With PET-OMat, in a cluster expansion on structures that the potential relaxed and DFT didn't, we obtain for orthorhombic DyScRu$_{4}$Si$_{2}$C$_{2}$ [No. 38] (pair: Dy Sc) an ordering energy ΔE$_{ord}$ (CE trained on ML potential energies) of 1 meV per atom.